First-principles data

compound & space group & case & functional & surface energy [J/m2] \\
\hline
Cu2MgSiTe4 & I-42m & (101) surface & r2SCAN+rVV10 & 0.54 \\